formula	case	functional	remark	infrared band strength per cell for out-of-plane polarisation [km/mol]
α-cristobalite SiO<sub>2</sub>(101) with a single-silanol density of 4.9 nm⁻²	band of the O-H stretch of weakly hydrogen-bonded OH bonded to Si (mixed with the O-H stretch of OH bonded to Si; the higher in wavenumber of 2 such; one mode per cell) at the reacting site after the step O-SiMe3* + AlMe3 → O-AlMe2* + SiMe4 (earlier: SiMe3(NMe2) binds at O-H and loses NMe2 as HNMe2), 1.6 nm² cell	r2SCAN+rVV10	not checked against measurements; the product may have lower forms	32